Computed values

## monoclinic HfO2 (P21/c), W on Hf's site next to a vacancy of O, on the O site with 3 Hf neighbours at a mean 2.08 Å, net spin 1 μB at charge +3 and 2 μB at charge +2
HSE06 results
remark: the spin is unsure; the pair isn't bound at some charges; such barriers missed their lab check, and real ones can be far lower
classical electron capture barrier at charge +3 from the configuration coordinate diagram: 0.87 eV
electron capture barrier from Marcus theory (initial charge state +3): 0.74 eV

## ordered Hf₀.₅Zr₀.₅O₂ (#7), Sb_Hf, net spin moment: 0 μB for charge -3, 1 μB for charge -4, metastable defect configuration for charge -4
DD-r²SCAN results
remark: one charge is never the lowest (negative U); the same atoms are lower as another defect; from an extrapolated curve; such barriers missed their lab check, and real ones can be far lower
classical electron capture barrier at charge -3 from the configuration coordinate diagram: 0.22 eV
electron capture barrier from Marcus theory (initial charge state -3): 0.21 eV

## ZnGaInO₄ (#10), N_O-V_Zn, cation-ordered structure, O site coordinated by 2 Ga + 2 Zn, average distance 1.99 Å, total magnetic moment 1 μB for q = +2 and 2 μB for q = +1, metastable configuration for q = +2
HISS results
remark: the same atoms are lower as another defect; from an extrapolated curve; such barriers missed their lab check, and real ones can be far lower
classical electron capture barrier at charge +2 from the configuration coordinate diagram: 0.01 eV

## β-Ga₂O₃, S_O-V_Ga, mean bond lengths 1.84 Å to the 4 O neighbours of the Ga site and 1.87 Å to the 3 Ga neighbours of the O site, net magnetization 1 μB at charge 0 and 0 μB at charge -1
r2SCAN results
remark: the same atoms are lower as another defect; such barriers missed their lab check, and real ones can be far lower
classical electron capture barrier at charge 0 from the configuration coordinate diagram: 0.02 eV
electron capture barrier from Marcus theory (initial charge state 0): 0.01 eV

## wurtzite GaN (#186), P_N-Gaᵢ, net spin moment: 0 μB for charge +3, 1 μB for charge +2, metastable defect configuration for charge +2
HSE06 results
remark: one charge is never the lowest (negative U); from an extrapolated curve; such barriers missed their lab check, and real ones can be far lower
classical electron capture barrier at charge +3 from the configuration coordinate diagram: 0.09 eV

## bixbyite In₂O₃, Tc_In, at the In site with 6 O neighbors (average distance 2.19 Å), spin moment 1 μB in the +3 charge state and 2 μB in the +2 charge state
r2SCAN results
remark: from an extrapolated curve; such barriers missed their lab check, and real ones can be far lower
classical electron capture barrier at charge +3 from the configuration coordinate diagram: 0.07 eV

## BN (F-43m), B on N's site, net spin 1 μB at charge -1 and 0 μB at charge -2
HSE06 results
remark: the carrier changes its orbital on the way; such barriers missed their lab check, and real ones can be far lower
classical electron capture barrier at charge -1 from the configuration coordinate diagram: 0.45 eV
electron capture barrier from Marcus theory (initial charge state -1): 0.46 eV

## hexagonal La2O3 (P-3m1), C on O's site, net spin 1 μB at charge +5 and 0 μB at charge +4, in a metastable form at charge +4
HSE06 results
remark: one charge is never the lowest (negative U); an unsure charge correction; such barriers missed their lab check, and real ones can be far lower
classical electron capture barrier at charge +5 from the configuration coordinate diagram: 0.53 eV
electron capture barrier from Marcus theory (initial charge state +5): 0.23 eV

## anatase (TiO₂), Ni_Ti, M_tot = 0 μ_B at q = 0, M_tot = 1 μ_B at q = -1
HSE06 results
remark: the same atoms are lower as another defect; from an extrapolated curve; such barriers missed their lab check, and real ones can be far lower
classical electron capture barrier at charge 0 from the configuration coordinate diagram: 0.64 eV

## monoclinic ZrO2 (P21/c), N on O's site, on the O site with 3 Zr neighbours at a mean 2.09 Å, net spin 0 μB at charge +3 and 1 μB at charge +2, in a metastable form at charge +3
DD-r²SCAN results
remark: one charge is never the lowest (negative U); a lower electronic state was found; from an extrapolated curve; such barriers missed their lab check, and real ones can be far lower
classical electron capture barrier at charge +3 from the configuration coordinate diagram: 2.40 eV

## α-Al₂O₃ (#167), La_Al-V_O, net spin moment: 0 μB for charge +2, 1 μB for charge +1, metastable defect configuration for charge +2
HSE06 results
remark: such barriers missed their lab check, and real ones can be far lower
classical electron capture barrier at charge +2 from the configuration coordinate diagram: 1.49 eV
electron capture barrier from Marcus theory (initial charge state +2): 1.35 eV
classical hole capture barrier at charge +1 from the configuration coordinate diagram: 1.13 eV
hole capture barrier from Marcus theory (initial charge state +1): 1.02 eV

## tetragonal SrTiO3 (I4/mcm), Ru on Ti's site, net spin 1 μB at charge -1 and 0 μB at charge -2
HISS results
remark: the carrier changes its orbital on the way; depends on the cell's size; may include a distortion of the host itself; such barriers missed their lab check, and real ones can be far lower
classical electron capture barrier at charge -1 from the configuration coordinate diagram: 0.00 eV
electron capture barrier from Marcus theory (initial charge state -1): 0.00 eV
hole capture barrier from Marcus theory (initial charge state -2): 2.28 eV

## 4H-SiC, Al_Si-Al_Si, Si_k–Si_k site pair, M(q = 0) = 2 μ_B, M(q = -1) = 1 μ_B, with the q = -1 state metastable
HISS results
remark: the spin is unsure; from an extrapolated curve; such barriers missed their lab check, and real ones can be far lower
classical hole capture barrier at charge -1 from the configuration coordinate diagram: 0.00 eV

## diamond cubic Si, Al_Si-Pt_Si, M_tot = 0 μ_B at q = +1, M_tot = 1 μ_B at q = 0
r2SCAN results
remark: from an extrapolated curve; such barriers missed their lab check, and real ones can be far lower
classical electron capture barrier at charge +1 from the configuration coordinate diagram: 1.86 eV

## 2H-AlN, Zn_Al-V_Al, net spin moment: 2 μB for charge -2, 1 μB for charge -3, metastable defect configuration for charge -3
DD-r²SCAN results
remark: the pair isn't bound at some charges; from an extrapolated curve; such barriers missed their lab check, and real ones can be far lower
classical electron capture barrier at charge -2 from the configuration coordinate diagram: 1.68 eV

## cubic Y₂O₃ (#206), Sn_Y, at the Y site with 6 O neighbors (average distance 2.28 Å), spin moment 0 μB in the -1 charge state and 1 μB in the -2 charge state
DD-r²SCAN results
remark: one charge is never the lowest (negative U); from an extrapolated curve; such barriers missed their lab check, and real ones can be far lower
classical electron capture barrier at charge -1 from the configuration coordinate diagram: 0.13 eV
electron capture barrier from Marcus theory (initial charge state -1): 0.11 eV